{"formula": "α-cristobalite SiO2(101) with 4.9 F per nm²", "case": "C atom (bonded to H and 2 C; one of 3 alike) of intact adsorbed pyridine, coverage 0.61 per nm²", "xc": "HSE06 ΔSCF on r2SCAN+rVV10 geometries", "remark": "its lab check passed, but had no case like this", "C 1s binding energy (referenced to the vacuum level of the adsorbate-free surface, calibrated to one measured line) [eV]": 291.74}